Simulation summary

At the r2SCAN+rVV10 level, a neutral Pd vacancy in PdCuAl2 (space group P4/mmm) (32-atom cell) shows an electronic DOS in a window of about ±0.4 eV centered on the Fermi energy of 0.207 states/eV per atom. According to DFT (r2SCAN), In$_{5}$NAs$_{3}$Sb (space group Cm) has an electronic DOS in a window of about ±0.4 eV centered on the Fermi energy of 0.068 states/eV per atom. At the DFT (r2SCAN) level, Au substituting for Ta (12-fold site) in Ta3B2 (space group P4/mbm) (1 in 18) shows an electronic DOS in a window of about ±0.4 eV centered on the Fermi energy of 0.273 states/eV per atom. According to LDA (VWN), Co$_{4}$Pt$_{5}$Zn (space group P4/mmm) has an electronic DOS in a window of about ±0.4 eV centered on the Fermi energy of 1.095 states/eV per atom, a spin polarization around the Fermi energy of -51.16 % and a maximum spin magnetic moment on a single atom of 1.845 Bohr magnetons. According to rMS-RPBEl, ordered Ge$_{1.5}$Si$_{1.5}$C$_{2}$ (space group Imm2) has an electronic DOS in a window of about ±0.4 eV centered on the Fermi energy of 0.128 states/eV per atom. At the HSE03 level, V3B2 (space group P4/mbm) shows an electronic DOS in a window of about ±0.4 eV centered on the Fermi energy of 0.287 states/eV per atom. At the BEEF-vdW level, Fe substituting for Mn in hexagonal MnCoGe (space group P63/mmc) (25% Fe) shows an electronic DOS in a window of about ±0.4 eV centered on the Fermi energy of 0.828 states/eV per atom, a spin polarization around the Fermi energy of -23.98 %, a total magnetization of the cell of 12.99 Bohr magnetons and a maximum spin magnetic moment on a single atom of 3.053 Bohr magnetons. At the GFN1-xTB (tight binding) level, a substitutional Ag impurity at the Cu site (site 2 of 2) in Cu$_{2}$I$_{3}$ (space group Cc) (site fraction 1/12) shows an electronic DOS in a window of about ±0.4 eV centered on the Fermi energy of 1.606 states/eV per atom.